Simulation summary

At the GGA-PBEsol level, Re₂AgGa (P4/mmm, tetragonal) shows a volume of 14.8 Å³ per atom. According to GGA-PBE, Sr2TiHfO6 (I4/m) (remark: doubtful) has a mean electron mass of 0.79 electron masses.